Computed values

Q: What does optB88-vdW//rev-vdW-DF2 give for the decomposition of surface-bound RuOF3 to surface-bound RuOF2 and fluorine adatom on Ru(0001) (remark: this method puts whole depositions too far uphill)?
A: The reaction energy with each species adsorbed separately is -0.21 eV.

Task: estimate the rev-vdW-DF2 result for the reaction CH2CC* → CHCC* + H* on Si-terminated IrSi(011) (axes b < a < c) (remark: not checked against measurements).
Answer: reaction energy with each species adsorbed separately 0.43 eV

Task: estimate the RPBE//rev-vdW-DF2 result for SiH4* + I* → SiH3* + HI* on Mo(111) (remark: not checked against measurements).
Answer: reaction energy with each species adsorbed separately 0.77 eV

Task: estimate the optB88-vdW//r2SCAN+rVV10 result for the reaction O-H* + Ta(NMe2)5 → O-Ta(NMe2)4* + HNMe2 (Ta(NMe2)5 = pentakis(dimethylamido)tantalum) at a full inhibitor layer of bis(dimethylamino)dimethylsilane (bound by SiMe2(NMe2)2 + H* → SiC4H12N* + C2H7N; 2.1 per nm²) on non-crystalline SiO2 with 4.1 surface OH groups per square nanometer (lateral cell area: 1.45 nm²) (remark: not checked against measurements; one patch of a glass that a learned potential made; the slab has a lower form).
Answer: reaction energy with the products still adsorbed, referenced to the separated reactants -0.04 eV and overall reaction energy, separated reactants to separated products 0.60 eV